DFT results

1. thermal ALD of Rh on Rh(211) from Rh(cod)Cp, then H2, doses: 10 Pa for 2 s then 100 Pa for 10 s, with 5 s purges, cod: 1,5-cyclooctadiene: a mean-field microkinetic model on optB88-vdW//rev-vdW-DF2 (worse than guessing on published processes) (remark: this model missed its lab check; every site acts as a step edge in the model; the precursor already loosens a ligand as it lands; the model has no sink for the precursor's carbon, so any that stays limits growth; self-limited growth; may be a numerical spike; the cycles swing, perhaps falsely, and their mean is taken) net areal density of Rh atoms added per cycle at 300 °C 1.3 atoms/nm²
2. BOC(CH₃)(CHC(CH₃)(O))* on Ru(101̄1): rev-vdW-DF2 smallest bond length between B of the adsorbate and Ru of the surface 2.20 Å, smallest bond length between C of the adsorbate and Ru of the surface 2.14 Å, smallest bond length between O of the adsorbate and Ru of the surface 2.13 Å, intra-adsorbate B–O bond length 1.40 Å, max. O-C bond length (adsorbate) 1.45 Å, longest C-C bond length in the adsorbate 1.51 Å
3. gas-phase dissociative electron attachment e⁻ + GeH3(NHMe) → GeH2(NHMe)⁻ + H: CCSD(T)//ωB97X-D3(BJ) (remark: not checked against measurements) 0 K thermochemical limit for the reaction 1.96 eV
4. CH₃N(CH)CH₃(a) → CH₃N(C)CH₃(a) + H(a) on the W(110) facet: RPBE//rev-vdW-DF2 (remark: not checked against measurements) reaction energy relative to isolated adsorbed species, without coadsorbate interactions -0.64 eV
5. amorphous HfO₂ film surface with an areal OH density of 6.7/nm², reaction [C4H9S]* + HfI4 → I* + [C4H9S]HfI3 at a full inhibitor layer of butanethiol (bound by BuSH + OH* → C4H9S* + H2O; 3.3 per nm²), 1.19 nm² cell: rev-vdW-DF2//r2SCAN+rVV10 (remark: not checked against measurements; one patch of a glass that a learned potential made) ΔE_rxn (separated reactants → separated products) 0.05 eV
6. gas-phase dissociative electron attachment e⁻ + Al(O)Me → AlO + CH3⁻: B2GP-PLYP-D3(BJ)//ωB97X-D3(BJ) (remark: not checked against measurements) 0 K thermochemical limit for the reaction 3.27 eV
7. reaction Ti(N(CH3)2)2Cl* + AlH(CH3)2Cl* → TiH(N(CH3)2)2Cl* + Al(CH3)2Cl* on Al-terminated Al3Ti(110): r2SCAN+rVV10//rev-vdW-DF2 (remark: the same calculation in rev-vdW-DF2 missed its lab check; only an estimate, as no saddle converged) activation energy relative to the separately adsorbed reactants 0.42 eV
8. reaction Mo(C6H6)* + O* → Mo* + cyclo[CH(O)CHCHCHCHCH]* on Mo(111): rev-vdW-DF2 (remark: the saddle is only one stage's, and another may be higher; DFT didn't follow the whole path) length of the breaking Mo-C bond in the transition state 2.17 Å, C-O bond length in the transition state (forming bond) 1.69 Å, magnitude of the imaginary frequency at the transition state in the rigid-slab approximation 271 cm^-1, q_Bader(ads) at the TS -1.63 e, ΔE_ZPE‡ for the forward reaction -0.11 eV
9. elementary step Al(C₂H₅)I₂* → AlI₂* + C₂H₅* on θ-CuAl₂(001) with Al termination: rev-vdW-DF2 length of the breaking Al-C bond in the transition state 2.54 Å, magnitude of the imaginary frequency at the transition state in the rigid-slab approximation 60 cm^-1, q_Bader(ads) at the TS -0.69 e, ΔE_ZPE‡ for the forward reaction -0.02 eV
10. an O vacancy near the interface of SiO2 on the polar faces of 4H-SiC, 5.2 Å into the amorphous SiO2 from interface 1, the Si face, (0001), of 4H-SiC against SiO2, total charge 0, reaction: Si-Si + H2O → Si-OH + H-Si: HISS + transition-state theory with a kT/h prefactor (remark: one path at one site in one model; not checked against measurements) decadic logarithm of the forward rate constant in 1/s, corrected for zero-point energy, at 125 °C -1.6, decadic logarithm of the forward rate constant in 1/s, corrected for zero-point energy, at 400 °C 4.6, log10 of the backward rate constant in s⁻¹, including ZPE correction, at 125 °C -31.2, log10 of the backward rate constant in s⁻¹, including ZPE correction, at 400 °C -12.9
11. HfO₂/nitrided SiO₂/Si(001), O atom (bonded to 2 Si at 1.65 to 1.66 Å with an angle of 142°; 1.7 Å from the defect's centre; 0.1 Å into the amorphous SiO2 from the Si/SiO2 interface at the channel's upper face) at a Si dangling bond (backed by two Si and one O) (charge 0; spin moment 1 μB; 0.4 Å into the Si from the Si/SiO2 interface at the channel's upper face) in a stack: r2SCAN ΔSCF on HSE06 geometries (remark: atoms' shifts narrowly missed their lab check; one small model of the interface; the mean of any spin-split line) XPS binding-energy shift of O 1s from the same atom's defect-free value -0.07 eV
12. amorphous In-Ga mixed oxide with a molar In-to-Ga ratio of 3:1, O atom (bonded to 2 In and 1 Ga; 2.62 Å from the defect) at interstitial H (charge +1; as a hydroxyl; nearest metals In at 2.5 Å, In at 2.7 Å, In at 2.7 Å, In at 2.9 Å and In at 3.2 Å): LAK on r2SCAN geometries (remark: such values missed their lab check; a learned potential made the glass) ¹⁷O quadrupolar coupling constant C_Q -2.10 MHz
13. Ni–ring bond cleavage in Ni(cyclo[CCHCHCHCH])(CH₂CHCH₂)* on Ni(111) to give adsorbed Ni(CH₂CHCH₂) and adsorbed cyclo[CCHCHCHCH]: rev-vdW-DF2 (remark: this method puts whole depositions too far uphill) reaction energy relative to isolated adsorbed species, without coadsorbate interactions 0.91 eV
14. TaAs (I4₁md, No. 109), isolated [100] wire in vacuum, 1.24 nm in diameter,, 24 atoms per repeat, as Ta12As12, 300 K, current along the wire: PBEsol on rescaled r2SCAN geometries (remark: not checked against measurements; partly reconstructed from the ideal cut; its moments gain little, and may vanish with more k-points) ballistic conductance 2.71 G₀, Sharvin conductance per unit area 0.175 ×10¹⁵ S/m², conductance per unit cross section relative to bulk in the ballistic limit 4.33, bulk-normalized conductivity (CRTA, same τ as bulk) 0.815, ratio of majority-spin to total ballistic conductance 55 %
15. methylated amorphous SiO₂ with 2.8 Si-CH₃/nm² and 1.4 OH/nm² (model of SiOCH), reaction O-H* + Ru(EtCp)2 → O-Ru(EtCp)* + EtCpH (Ru(EtCp)2 = bis(ethylcyclopentadienyl)ruthenium) at a full inhibitor layer of methanesulfonic acid (bound by MeSO3H + OH* → CH3SO3* + H2O; 0.7 per nm²), 1.45 nm² cell: ωB97M-V//r2SCAN+rVV10 (remark: not checked against measurements; one patch of a glass that a learned potential made; the slab may have a lower form) saddle-point energy relative to the isolated reactants 2.02 eV, E_a from the adsorbed state 2.78 eV, ΔE_TS, inhibited minus uninhibited surface, each at its best site 0.58 eV, reaction energy from the separated reactants to the adsorbed products 1.12 eV, ΔE_rxn (separated reactants → separated products) 2.38 eV
16. gas-phase dissociative ionization e⁻ + ZnMe(StBu) → Zn(StBu) + CH3⁺ + 2 e⁻: PBE0-D3(BJ)//ωB97X-D3(BJ) (remark: not checked against measurements) 0 K thermochemical limit for the reaction 12.99 eV
17. wurtzite Al0.83Sc0.17N with Lu on 4.17% of the cation sites, stress-free, one quasi-random Al38Sc8Lu2N48 cell, single domain: DFT-r2SCAN (remark: the same calculation in r2SCAN+rVV10 missed its lab check) piezoelectric modulus d33 10.7 pm/V, piezoelectric modulus d31 -4.1 pm/V, piezoelectric modulus d15 -2.7 pm/V, substrate-clamped piezoelectric response d33,f along c 6.94 pm/V
18. InGaZnO₄ (amorphous, quench rate = 3 K/ps), H atom (neighbours In at 1.89 Å (which has 5 O), In at 2.04 Å (5 O); nearest O at 2.42 and 2.49 Å) at interstitial H (charge -1; as H on metal; nearest metals In at 1.9 Å, In at 2.0 Å, Ga at 2.7 Å, Ga at 2.8 Å and Zn at 3.0 Å): LAK on r2SCAN geometries (remark: such values missed their lab check, which had only other elements; a learned potential made the glass; usually not the lowest form at this charge) C_Q(²H) 0.036 MHz, asymmetry parameter of the nuclear quadrupole interaction 0.66
19. Hf₀.₅Zr₀.₅O₂ (Pca2₁) doped with Si at 6.25% of the cation sublattice, (001) film at -3% biaxial strain, one quasi-random Hf15Zr15Si2O64 cell, lowest unconstrained path found for polarization reversal in 32 formula units: HSE06 on r2SCAN+rVV10 geometries calculated band gap (at the transition state) 5.45 eV
20. atomic Cl adsorbed on bare wurtzite ZnO(10-10), coverage 0.75 per nm²: rev-vdW-DF2//r2SCAN+rVV10 (remark: not checked against measurements; a self-trapped state could be lower; the gap nearly closes, so it's sensitive to the cell and method) electronic adsorption energy ΔE_ads, exothermic negative -2.14 eV, adsorption energy per half Cl₂ molecule consumed, free Cl₂ as reference -0.72 eV
21. gaseous BCl3(OMe2)⁻, doublet, in loosely held pieces, anion of: trichloro(dimethyl ether)boron: ωB97X-D3(BJ) minimum interatomic separation between B and Cl 1.865 Å, r(B-O) 1.413 Å
22. bare (001)-oriented C54 TiSi₂ compared to amorphous HfO₂ having 6.7 OH sites per square nanometer, initial uptake of tetrakis(dimethylamido)hafnium after the inhibitor trimethoxy(propyl)silane (100 Pa; a layer with a one-molecule gap in each cell wherever it stays), precursor at 10 Pa: transition-state theory on r2SCAN+rVV10 (no better than guessing on published processes) (remark: this method missed its lab check on sticking probabilities; first steps on ideal surfaces, not a film's selectivity; one patch of a glass that a learned potential made; the limits are for a further step that takes 1 s or no time; the slab has a lower form; this approach missed its lab check on selectivity; uptake on TiSi2(001) is rough) lower bound on log10 of the TiSi₂(001):HfO₂ uptake-rate ratio at 150 °C 4.1, upper limit of the base-10 logarithm of the uptake rate on TiSi₂(001) relative to HfO₂ at 150 °C 11.6
23. polar orthorhombic HfO₂ (space group 29) with cation-site Pb at 3.12% and compensating O vacancies on 1.56% of the O sublattice, stress-free, one quasi-random Hf31PbO63 cell, uniform polarization reversal with the polar and spacer layers swapping roles: r2SCAN+rVV10 (remark: this method missed its lab check; another path to the same state is lower; real films switch at far lower fields) theoretical intrinsic coercivity from the steepest slope of the polarization-reversal path, forward 16.4 MV/cm, intrinsic switching field from the maximum slope of the energy path, backward 14.1 MV/cm
24. clean α-Al₂O₃(0001) surface, ordered monolayer of the carboxylic acid C13H10O2 (R-COOH → RCOO* + H*, R = biphenyl-4-yl, H* on a surface anion), 2.56 molecules per nm², 1 per cell: BEEF-vdW on rev-vdW-DF2 geometries (remark: not checked against measurements) average reaction energy per adsorbate (uncoated surface and gas as reference, negative = favourable) -2.53 eV